First-principles data

cubic Hf-Sc-Zn-Ga compound HfScZnGa (No. 216) by RPA@r2SCAN => ΔH$_f$ -0.37 eV/atom
BaSrAuP (F-43m) by PBEsol => ΔH$_f$ -0.88 eV/atom